Task: estimate the DFT-HSE06 result for the (100) surface of cubic perovskite CsCdF3 (Pm-3m) (ending in CdF2 over CsF, from the bulk band edges).
Answer: electron affinity (EA) 2.57 eV